Calculated properties

Compound & Symmetry & Case & Theory & G₀W₀ ionization energy (IE) of the lowest-energy facet [eV] & G0W0 electron affinity [eV] \\
\hline
BiAlSnO6 & P42nm & (110) surface & band alignment in G0W0 (on r2SCAN's bands) & 9.14 & 6.77 \\
Li$_3$Ba$_3$Lu$_2$ScO$_9$ & C222$_1$ & (1 1 0) slab & band alignment in G0W0 (on r2SCAN's bands) & 5.19 & 0.09 \\